1. Nb2InC MAX phase, neutral carbon vacancy defect (Vac(C)), 32-atom supercell, elemental reference states: r2SCAN+rVV10 (remark: doubtful: it includes the strain energy of another functional's geometry) formation energy E_f 2.39 eV
2. SrAg2Bi2 (space group P4/nmm), (100) surface, 4.7 Å film: PBEsol work function Φ 3.53 eV
3. CaCuO2 (space group P4/mmm), Fe substituting for Ca, 1 in 8: r2SCAN unit-cell parameter a 3.837 Å, lattice parameter c 3.171 Å, average distance from the impurity site to the 8 nearest atoms 2.337 Å, lattice volume change on a per-atom basis -0.324 %
4. (010)-oriented Ti3V2C5 surface (space group C2/m), slab thickness = 4.2 Å: v2-sregTM N(E) within ~0.2 eV of EF 0.469 states/eV per atom
5. Ga2AlSb3 (space group Pmm2), neutral aluminum-on-gallium antisite (Al(Ga)) (site 2 of 3), 24-atom supercell, elemental reference states: HSE06 (remark: doubtful: it includes the strain energy of another functional's geometry) formation energy E_f -0.06 eV
6. Hf2Fe2IrRhAlIn (space group I212121): HSE12 (remark: doubtful) calculated Eg 1.19 eV
7. CoPtNi2 (space group I-4m2), neutral nickel-on-platinum antisite (Ni(Pt)), 32-atom supercell, elemental reference states: PET-OMat-S (machine-learned potential) formation energy E_f 0.44 eV
8. NaHSe (space group Ama2), neutral sodium vacancy defect (Vac(Na)), 24-atom supercell, elemental reference states: HSE06 (remark: doubtful: it includes the strain energy of another functional's geometry) formation energy E_f 3.80 eV
9. Zr5Fe4Co (space group P4/mmm): MACE-MPA-0 (machine-learned potential) lowest optical phonon frequency at Γ (imaginary shown as negative) 43.47 cm⁻¹
10. Ta5Rh (space group P4/mmm), tantalum-site manganese (Mn(Ta)) (site 2 of 3), on 1 of 20 sublattice sites: r2SCAN+rVV10 substitutional energy 0.32 eV
11. (100)-oriented AuSnSb2 surface (space group Cmmm), slab thickness = 11.8 Å: WC (remark: doubtful: it includes the strain energy of another functional's geometry) E_surf 0.32 J m-2
12. SrCa4Au2 (space group P21/m): LDA N(E) within ~0.4 eV of EF 0.854 states/eV per atom
13. ZrScAl6 (space group Fm-3m): MACE-MPA-0 (machine-learned potential) cell volume per atom 17.3 A^3/atom
14. Nb4Ru5Co (space group C2/m): LDA calculated Eg 0.00 eV
15. ordered Hf0.25Zr0.75S2 (space group R-3m): LDA (remark: without LO-TO splitting) maximum zone-center phonon frequency (no LO-TO splitting) 334 cm⁻¹
16. Ba3Mn2CoO9 (space group R3m), neutral oxygen vacancy defect (Vac(O)) (site 2 of 3), supercell size: 30 atoms: PBEsol N(E) within ~0.4 eV of EF 0.369 states/eV per atom, spin polarization near EF -49.17 %, total magnetization of the cell 2 Bohr magnetons, maximum local spin moment 2.324 Bohr magnetons